{"formula": "SiO2(101) (α-cristobalite, 4.9 single silanols/nm²)", "case": "band of the antisymmetric Si-O stretch of O bonded to two Si (one mode per cell) at the reacting site after the step O-H* + SiMe3Cl → O-SiMe2Cl* + CH4, cell area 1.6 nm²", "xc": "PBEsol", "remark": "not checked against measurements; the product may have lower forms; rough, from few k-points", "integrated IR absorption intensity per cell, summed over both in-plane polarisations [km/mol]": 25}
{"formula": "ferroelectric orthorhombic hafnium oxide", "case": "Ti dopant on a Hf site complexed with a Zr dopant on a Hf site, charge -1, spin 1/2, about C1 symmetry, nucleus: Ti with 7 O at 2.03 to 2.39 Å, part of the defect and with the most spin", "xc": "PBEsol on HSE06 geometries", "remark": "transition-metal guests' couplings missed their lab check; the electron may be partly the host's own; the orbital term is left out, and may be large", "⁴⁷Ti anisotropic hyperfine coupling b (A∥ = a + 2b) [MHz]": 15.6}